DFT results

According to PBEsol (partly with r²SCAN force constants) + T-matrix, a Na(Al) center in AlN (in the q = -2 charge state) (remark: not checked against measurements; the defect's scattering is probably a little low; a weak resonance can come from the cell's size) has a resonant phonon-scattering frequency of 5.0 THz.
At the r2SCAN meta-GGA level, an O atom (bonded to 1 Ga and 2 Zn at 1.79 to 2.05 Å) in InGaZnO₄ with an amorphous structure (defect-free quenched configuration #3) (remark: such values missed their lab check; a learned potential made the glass; the sign means little, as η is near 1) shows a quadrupole coupling C_Q of ¹⁷O of 4.44 MHz and a field-gradient asymmetry η of 0.93.